We ran SevenNet-l3i5 (machine-learned potential) on tetragonal Co4 Fe4 Ni1 Pd1 (No. 99) (remark: without LO-TO splitting) and found that its highest phonon wavenumber at q = 0 (without LO–TO splitting) is 329 cm⁻¹. When tetragonal C2 La3 Si2 (No. 139) is calculated with SevenNet-l3i5 (machine-learned potential) (remark: without LO-TO splitting), the highest phonon wavenumber at q = 0 (without LO–TO splitting) is 898 cm⁻¹. We ran SevenNet-0 (machine-learned potential) on tetragonal Fe6 Ga1 Ge1 (No. 123) (remark: without LO-TO splitting) and found that its highest phonon wavenumber at q = 0 (without LO–TO splitting) is 226 cm⁻¹. When Cs2AgSnBr5Cl (I4mm) is calculated with PET-OMAD-S (machine-learned potential) (remark: without LO-TO splitting), the highest phonon wavenumber at q = 0 (without LO–TO splitting) is 206 cm⁻¹. We ran rVV10 on orthorhombic C₆H₂Br₂N₂O (No. 19) (remark: without LO-TO splitting) and found that its highest phonon wavenumber at q = 0 (without LO–TO splitting) is 3129 cm⁻¹. When tetragonal Ge2 Mn1 Ru1 Sc1 (No. 119) is calculated with MACE-MPA-0 (machine-learned potential) (remark: without LO-TO splitting), the highest phonon wavenumber at q = 0 (without LO–TO splitting) is 267 cm⁻¹. We ran PBEsol on orthorhombic Fe1 Nb1 Ta1 (No. 69) (remark: without LO-TO splitting) and found that its highest phonon wavenumber at q = 0 (without LO–TO splitting) is 301 cm⁻¹. We ran PBEsol on tetragonal Mn1 Sb1 Ti1 (No. 129) (remark: without LO-TO splitting) and found that its highest phonon wavenumber at q = 0 (without LO–TO splitting) is 309 cm⁻¹. We ran rVV10 on monoclinic C₂H₄O₂SSe (No. 7) (at 4.5 GPa) (remark: without LO-TO splitting) and found that its highest phonon wavenumber at q = 0 (without LO–TO splitting) is 3153 cm⁻¹. We ran PET-MAD-S 1.6 (machine-learned potential) on monoclinic Al1 As1 In2 N2 (No. 8) (remark: without LO-TO splitting) and found that its highest phonon wavenumber at q = 0 (without LO–TO splitting) is 687 cm⁻¹. When orthorhombic Ag6 Al1 Mg5 (No. 71) is calculated with PBEsol (remark: without LO-TO splitting), the highest phonon wavenumber at q = 0 (without LO–TO splitting) is 263 cm⁻¹. When monoclinic Bi1 Ca2 O6 Ru1 (No. 12) is calculated with PET-OMat-S (machine-learned potential) (remark: without LO-TO splitting), the highest phonon wavenumber at q = 0 (without LO–TO splitting) is 658 cm⁻¹.